At the r2SCAN level, LaCoP (I41md, #109) shows a sunlight absorbed by an opaque piece of 53 %, a daylight through a 10 nm film of 33 %, a width of hyperbolic range of 0.00 eV and a mean interband ε2 from 800 to 2500 nm of 20.
At the r2SCAN level, La2PdCu3Ge4 (P-4m2, #115) shows a mean Bader charge (La) of 1.56 e, a mean Bader charge (Pd) of -0.69 e, a mean Bader charge (Cu) of -0.26 e and a mean Bader charge (Ge) of -0.41 e.
At the HSE06 level, HgNiPaSe3 (P-1, #2) shows a calculated band gap of 1.17 eV.
According to r2SCAN+rVV10, KPtPaTe3 (Cmcm) has an electron density of states mass of 20 m_e, an effective density of conduction states at 300 K of 2.2e+21 per cm³, a distance to the next conduction band of 0.00 eV, a hole mass of 1.2 m_e, a hole density of states mass of 3.1 m_e and an effective density of valence states at 300 K of 1.4e+20 per cm³.
At the r2SCAN level, LaZrIn6 (P4/mmm, #123) shows a width of hyperbolic range of 0.00 eV and a mean interband ε2 from 800 to 2500 nm of 37.
At the r2SCAN level, V6AlGe (Pm-3) shows a calculated band gap of 0.00 eV.
According to r2SCAN+rVV10, Sr2PdBi2 (C2/m, #12) has a unscreened plasma energy of free electrons of 2.63 eV, a least unscreened plasma energy over polarisations of 2.02 eV, a lowest plasmon of 10.76 eV, a sunlight absorbed by an opaque piece of 57 %, a daylight through a 10 nm film of 37 % and a width of hyperbolic range of 0.00 eV.
According to r2SCAN shifted to the HSE06 gap, TlCoZrS3 (P21/m, #11) has a refractive index at 589 nm (at 24° from a) of 3.03, a refractive index at 589 nm (along b) of 3.45 and a refractive index at 589 nm (at 46° from c) of 3.52.
According to HSE06, Cs2KCdF6 (Fm-3m, #225) has a calculated band gap of 0.26 eV.
According to r2SCAN, Pd2ZrGa (Fm-3m) has an absorption of a small sphere in water (400 to 700 nm) of 15 μm²/μm³ and an absorption of a small sphere in water (700 to 1350 nm) of 8.2 μm²/μm³.
At the HSE06 level, Rb2Y2PaSe6 (C2/m, #12) shows a calculated band gap of 2.13 eV.
At the r2SCAN+rVV10 level, Cs3BaMg2Br9 (P-3m1, #164) shows a quadrupole coupling size (Mg) of 0.343 MHz and a highest NQR line (Mg) of 0.103 MHz.
According to HSE06, Sr(HSeO3)2 (P-1, #2) has a calculated band gap of 5.79 eV.
According to r2SCAN, NaMgBr2Cl (Cmcm) has a mean Bader charge (Na) of 0.90 e, a mean Bader charge (Mg) of 1.73 e, a mean Bader charge (Br) of -0.86 e and a mean Bader charge (Cl) of -0.89 e.
According to r2SCAN, V4Cr3Fe (P4/mmm, #123) has an interband ε2 (0.5 eV) of 56, an interband ε2 (0.75 eV) of 41, an interband ε2 (1 eV) of 34, an interband ε2 (1.25 eV) of 24, an interband ε2 (1.5 eV) of 21 and an interband ε2 (2 eV) of 25.
According to r2SCAN + SOC, Zn2Sn3O8 (C2/m, #12) has a valence spin splitting of 0.00 meV, a valence spin splitting coefficient α of 0.00 eV Å, a conduction spin splitting of 0.00 meV and a conduction spin splitting coefficient α of 0.00 eV Å.